Simulation summary

Q: What does r2SCAN+SOC give for Ti incorporated on the Nb sublattice in hexagonal NbHfCS [P-6m2] (1/8 substitution)?
A: The density of states within about 0.4 eV of the Fermi energy is 0.333 states/eV per atom.

Task: estimate the GGA-PBEsol result for orthorhombic PtIrRuMo3 [Amm2].
Answer: density of states within about 0.4 eV of the Fermi energy 0.808 states/eV per atom

Q: What does r2SCAN+D3(BJ) give for a neutral Rh vacancy (site 1 of 2) in tetragonal PtRh3 [I4/mmm] (32-site supercell)?
A: The density of states within about 0.4 eV of the Fermi energy is 1.436 states/eV per atom.

Task: estimate the r²SCAN result for a neutral Hf vacancy in hexagonal InZr3Hf3 [P63/m] (28-site supercell).
Answer: density of states within about 0.4 eV of the Fermi energy 0.927 states/eV per atom